1. trigonal Fe2Si [P-3m1, #164], +1% (0001) biaxial strain: TM electronic density of states near the Fermi level (within about 0.2 eV) 0.446 states/eV per atom, spin polarization near the Fermi level 82.44 %, largest on-site spin moment 2.588 μ_B, strain energy 3.614 meV per atom, mean in-plane stress σ∥ (positive = tensile) 5.622 GPa
2. rhombohedral AuScTe2 [R3m, #160]: PBEsol electronic density of states near the Fermi level (within about 0.2 eV) 0.159 states/eV per atom, mean Fermi velocity ⟨vF⟩ 3.315 10⁵ m/s